{"formula": "monoclinic Sr₂Pt₂Ge", "sg": "C2/c, #15", "xc": "DFT (r2SCAN)", "plasma frequency [eV]": 2.76, "rms Fermi velocity [×10⁵ m/s]": 3.84, "resistivity times mean free path [×10⁻¹⁶ Ω m²]": 27.0, "lowest plasma frequency [eV]": 1.85, "highest plasma frequency [eV]": 3.96, "resistivity times mean free path along best axis [×10⁻¹⁶ Ω m²]": 14.4}
{"formula": "hexagonal BaPt₂In", "sg": "P6₃/mmc, #194", "xc": "DFT (r2SCAN)", "mean Bader basin volume (Ba) [Å³]": 28.5, "mean Bader basin volume (Pt) [Å³]": 27.0, "mean Bader basin volume (In) [Å³]": 21.7}
{"formula": "HfRhCu", "sg": "Cmcm", "xc": "DFT (r2SCAN)", "mean Bader charge (Hf) [e]": 1.67, "mean Bader charge (Rh) [e]": -1.46, "mean Bader charge (Cu) [e]": -0.21}
{"formula": "rhombohedral NaBi₂MnO₆", "sg": "R3, #146", "xc": "r²SCAN+U", "volume [Å³ per atom]": 13.0}
{"formula": "La2Sc2Si2O", "sg": "I4/mmm", "xc": "DFT (r2SCAN)", "electrons per atom (filled shells, La 5d)": 2.1, "band centre from the Fermi level (filled shells, La 5d) [eV]": -2.04, "electrons per atom (filled shells, La 4f)": 0.1, "band centre from the Fermi level (filled shells, La 4f) [eV]": -1.54, "electrons per atom (filled shells, Sc 3d)": 1.7, "band centre from the Fermi level (filled shells, Sc 3d) [eV]": -2.96}
{"formula": "orthorhombic BaGdAgSe₂S", "sg": "Cmcm, #63", "xc": "r²SCAN+rVV10", "energy above hull [meV/atom]": 0.0, "cohesive energy [eV/atom]": 4.88, "density [g/cm³]": 6.34}
{"formula": "tetragonal BaAc₂MnS₅", "sg": "I4/mcm, #140", "xc": "r²SCAN+rVV10", "Neel temperature [K]": 60, "mean field temperature [K]": 88, "Curie Weiss temperature [K]": -88, "magnon bandwidth [meV]": 9.1, "fastest magnon speed [km/s]": 7.1, "slowest magnon speed [km/s]": 3.8}
{"formula": "monoclinic Ba₃Sr₂Si₂N₆", "sg": "C2/c, #15", "xc": "hybrid DFT (HSE06)", "calculated band gap [eV]": 2.28}
{"formula": "orthorhombic Ag₂SnTeS₂", "sg": "Cmc2₁, #36", "xc": "r²SCAN+rVV10", "mean electron effective mass [electron masses]": 0.11}
{"formula": "Cs2PuO2(OH)2", "sg": "P-1", "xc": "hybrid DFT (HSE06)", "calculated least direct gap [eV]": 2.98}
{"formula": "Cd2PdBr8", "sg": "C2/m", "xc": "r²SCAN+rVV10", "volume [Å³ per atom]": 30.0}
{"formula": "tetragonal Y₂Cu₃Sn₆", "sg": "I4mm, #107", "case": "119Sn Mössbauer spectrum", "xc": "DFT (r2SCAN)", "mean isomer shift against CaSnO3 or SnO2 [mm/s]": 2.02}